First-principles data

1. Y2Rh5Ge2Bi (P4/mbm, no. 127): r2SCAN intensity reflection coefficient at 450 nm 45 %, intensity reflection coefficient at 550 nm 48 %, intensity reflection coefficient at 633 nm 48 %, intensity reflection coefficient at 650 nm 49 %
2. Y3Mg3Zn2Al (P-62m, no. 189): r2SCAN 4d orbital population per Y atom (occupied states) 2.4, Y 4d-band center vs. EF (occupied states) -1.36 eV, 3d orbital population per Zn atom (occupied states) 9.9, Zn 3d-band center vs. EF (occupied states) -7.01 eV, 3p orbital population per Al atom (occupied states) 3.3, Al 3p-band center vs. EF (occupied states) -1.99 eV
3. Mg2Ag6Al (P42/mnm, no. 136): r2SCAN interband imaginary permittivity ε″ at 3 eV 7.2, interband imaginary permittivity ε″ at 5 eV 3.0
4. Ba3Tm4O9 (R32, no. 155): r²SCAN shifted to the HSE06 gap refractive index for 589 nm light polarised normal to the c axis 1.96, refractive index at 589 nm for light polarized along c 1.99
5. Tm6SbO12 (R-3, no. 148): HSE06 (remark: 4f levels left out) calculated bandgap Eg for a single spin orientation 5.85 eV
6. C10H8CdCl2N2 (C2/c, no. 15): r²SCAN+rVV10 ΔE_hull 192 meV atom⁻¹, cohesive energy (E_coh) 4.94 eV/atom, crystallographic density Dx 2.16 g/cc
7. NaGdOSe (I-4m2, no. 119): r2SCAN avg. Bader charge (Na) 0.84 e, avg. Bader charge (Gd) 2.04 e, avg. Bader charge (O) -1.39 e, avg. Bader charge (Se) -1.49 e
8. Ca2Cu7Ga (P-4m2, no. 115): r2SCAN Ca 3d partial density of states at the Fermi level per eV per Ca atom 0.38, Cu 3d partial density of states at the Fermi level per eV per Cu atom 0.11, Ga 4s partial density of states at the Fermi level per eV per Ga atom 0.072, Ga 4p partial density of states at the Fermi level per eV per Ga atom 0.82
9. SrCdInCl5 (C2/c, no. 15): r²SCAN+rVV10 ΔE_hull 102 meV atom⁻¹, cohesive energy (E_coh) 3.35 eV/atom, crystallographic density Dx 3.24 g/cc
10. KGeVS3 (P21/m, no. 11): r2SCAN ΔE_hull 53 meV atom⁻¹, cohesive energy (E_coh) 4.07 eV/atom, crystallographic density Dx 3.14 g/cc
11. AgF (P63/mmc): r2SCAN ΔHf -1.06 eV/atom [lab value: AgF (cubic, Fm-3m): formation enthalpy -206 kJ/mol (298 K)]
12. BaCa3Zn3 (R-3m, no. 166): r2SCAN magnetic polarization J 0.015 T, spin polarization of the density of states at the Fermi level 9 %
13. Hf4WZn3 (P4/mmm): r2SCAN small-sphere absorption in water over the 400–700 nm range 12 μm²/μm³, small-sphere absorption in water over the 700–1350 nm range 5.4 μm²/μm³
14. Bi3TiO7 (C2221): HSE06 conduction-band effective mass along the lightest axis 0.22 mₑ, conduction-band effective mass along the heaviest axis 2.3 mₑ, electron effective mass mn* (density of states) 0.73 mₑ, NC (300 K) 1.6e+19 per cm³, effective hole mass 0.58 mₑ, smallest eigenvalue of the hole effective mass tensor 0.30 mₑ
15. Ca3Mn2O7 (Cmcm, no. 63): r²SCAN+U shifted to the HSE06 gap refractive index na at 589 nm 2.46, refractive index for 589 nm light polarised parallel to the b-axis 2.56, refractive index at 589 nm for light polarized along c 2.51
16. Ni(C2H8N2)(C2O4) (C2/m): r²SCAN+rVV10 elastic tensor component C44 -1.8 GPa, elastic tensor component C55 26.1 GPa, elastic tensor component C66 -1.1 GPa, elastic tensor component C15 -9.2 GPa, elastic tensor component C25 -7.9 GPa, elastic tensor component C35 -34.6 GPa
17. CsCuF6 (R-3m, no. 166): r2SCAN splitting of the top two valence bands 0.12 eV
18. La2YHfAs4 (P2/m, no. 10): r²SCAN+rVV10 As 4s-band center vs. EF (occupied states) -10.83 eV, 4p orbital population per As atom (occupied states) 3.8, As 4p-band center vs. EF (occupied states) -2.85 eV
19. Sc3Pt2CuIn3 (P-62m): r2SCAN Sc 3d partial density of states at the Fermi level per eV per Sc atom 0.58, Pt 5d partial density of states at the Fermi level per eV per Pt atom 0.12, Cu 3d partial density of states at the Fermi level per eV per Cu atom 0.042, In 5s partial density of states at the Fermi level per eV per In atom 0.020, In 5p partial density of states at the Fermi level per eV per In atom 0.29
20. MgMnSc2O6 (R-3, no. 148): r²SCAN+U electron effective mass in the ab plane 9.8 mₑ, electron effective mass along the c axis 1.9 mₑ
21. Cu6Au12Ge (R-3, no. 148): r2SCAN ⟨V_Bader⟩(Cu) 11.5 Å3, ⟨V_Bader⟩(Au) 18.1 Å3, ⟨V_Bader⟩(Ge) 14.5 Å3
22. Sc2MgZn2 (P4/mbm, no. 127): r2SCAN elastic tensor component C11 121 GPa, elastic tensor component C12 39.4 GPa, elastic tensor component C13 56.2 GPa, elastic tensor component C33 94.4 GPa, elastic tensor component C44 66.3 GPa, elastic tensor component C66 52.1 GPa
23. La2Pt4GeSb3 (P-4m2): r2SCAN electronic density of states at the Fermi level N(EF) 0.42 per eV per atom
24. AcPtPuO6 (P-31c, no. 163): r²SCAN shifted to the HSE06 gap refractive index for 589 nm light polarised normal to the c axis 2.36, refractive index at 589 nm for light polarized along c 2.16
25. Cs2Th(PO4)2 (I41/amd): r2SCAN Th quadrupolar coupling magnitude 262 MHz, position of the highest-frequency peak in the thorium NQR spectrum 78.6 MHz, electric field gradient (EFG) Vzz at phosphorus nuclei -0.47 ×10²¹ V/m², phosphorus electric field gradient (EFG) asymmetry parameter 0.39
26. KSr4(BO3)3 (Ama2, no. 40): HSE06 calculated minimum direct band gap 6.01 eV, calculated Eg (with SOC) 6.00 eV [lab value: optical gap 3.91 eV (powder, 298 K, diffuse reflectance)]
27. LaPdBi (P63mc, no. 186): r²SCAN+rVV10 unscreened plasma frequency 0.89 eV, Fermi-surface rms average of vF 3.20 ×10⁵ m/s, bulk resistivity × electron mean free path 229 ×10⁻¹⁶ Ω m², smallest intraband plasma frequency 0.71 eV, highest plasma frequency ωp in any direction 0.97 eV, ρ0λ along the best axis 215 ×10⁻¹⁶ Ω m²
28. PdSO3 (P21/m): HSE06 calculated energy gap 2.37 eV
29. YGa2Al (P4/mmm, no. 123): r2SCAN (remark: metallic, and in good metals electrons carry most of the heat) B/G ratio 1.55, longitudinal speed of sound 4.99 km/s, vt 2.94 km/s, average speed of sound 3.26 km/s, θD 363 K, κ_min 0.85 W/m-K
30. Ca2BiF2 (I4/mmm): r2SCAN atomic volume 20.3 Å3/atom
31. Ba6Au3P (P21/c, no. 14): r2SCAN Ba 5d partial density of states at the Fermi level per eV per Ba atom 0.66, Au 5d partial density of states at the Fermi level per eV per Au atom 0.023, P 3p partial density of states at the Fermi level per eV per P atom 0.27
32. Cs2Be3Se4 (Ibam, no. 72): HSE06 calculated energy gap 3.54 eV